Simulation summary

the gas-phase abstraction HfCl4 + GeH3 → HfCl3 + GeH3Cl was studied in PW6B95-D3(BJ)//ωB97X-D3(BJ) (remark: the same calculation in ωB97M-V missed its lab check on transition metals' reaction enthalpies; strong spin-orbit coupling is left out), where its ΔrH(298 K) equals 89.7 kJ mol⁻¹.
The removal of one surface atom as SiF4(g) on α-quartz SiO2(0001) with 9.7 F per nm², after replacing 0.7 O per nm² by 2 F each (cell area 1.44 nm²) was studied in r2SCAN+rVV10 (remark: not checked against measurements; an upper bound), where its ΔE_removal at the most favorable site found, with any ligands drawn from the surface equals 2.93 eV.